single Ti atom on unsupported pristine monolayer hexagonal BN at 2% equibiaxial tensile strain
functional: rev-vdW-DF2 on r2SCAN+rVV10 geometries
remark: the same calculation in r2SCAN+rVV10 missed its lab check
E_bind at the most favourable binding site, free-atom reference, positive when bound: 1.01 eV
penetration transition-state energy vs. free atom: 3.57 eV

one V atom on free-standing graphene with a divacancy whose 4 rim atoms are replaced by N
functional: RPBE on r2SCAN+rVV10 geometries
remark: the same calculation in r2SCAN+rVV10 missed its lab check
E_bind at the most favourable binding site, free-atom reference, positive when bound: 6.92 eV
penetration transition-state energy vs. free atom: -6.66 eV
energy relative to an adatom on the pristine sheet at its deepest site: -6.26 eV
saddle-point energy for permeation through the sheet, relative to an adatom on the pristine sheet: -6.00 eV

single Sn adatom on suspended graphene containing a divacancy with its 4 edge atoms alternately replaced by N and O
functional: HSE06+rVV10 on r2SCAN+rVV10 geometries
remark: the same calculation in r2SCAN+rVV10 missed its lab check
E_bind at the most favourable binding site, free-atom reference, positive when bound: 2.65 eV
penetration transition-state energy vs. free atom: -0.44 eV
energy relative to an adatom on the pristine sheet at its deepest site: -2.19 eV
saddle-point energy for permeation through the sheet, relative to an adatom on the pristine sheet: 0.02 eV

one Re atom on suspended single-layer 1H-TaS2 containing one Ta vacancy
functional: RPBE on rev-vdW-DF2 geometries
remark: the same calculation in r2SCAN+rVV10 missed its lab check; a second code binds it more weakly
E_bind at the most favourable binding site, free-atom reference, positive when bound: 11.68 eV